Simulation summary

| crystal | space group | system | method | result |
|---|---|---|---|---|
| CdTe$_{3}$Zn$_{2}$ | Cc | - | DFT (r2SCAN) | orientationally averaged effective hole mass (harmonic average) 0.222 m_e |
| As$_{2}$In$_{5}$P$_{3}$ | R3m | - | DFT (PBEsol) | bulk elastic modulus 62 GPa |
| GaNb$_{6}$Ti | Amm2 | - | hybrid DFT (HSE06) | calculated bandgap energy 0.00 eV |
| S$_{2}$Se$_{4}$Sn$_{3}$ | P3m1 | +1% uniaxial deformation along [0001] | rVV10 | volume per atom 26.1 Å³ per atom |